With r2SCAN+rVV10 with HSE06 band edges, we obtain for the CaS(100) (Fm-3m)/Ca2Ge(001) (Pnma) interface a valence band lineup (CaS measured from Ca2Ge) of -2.98 eV and a conduction band lineup (CaS measured from Ca2Ge) of -0.280 eV. Calculations on Fm-3m Co2FeAl(100) on P4/mmm FePt(001) with r2SCAN+rVV10 yield a work of separation (WoS) of 6.53 J/m2, a minimum distance across the interface d_min of 2.40 Å and a work function difference (Co2FeAl minus FePt) of -0.298 eV.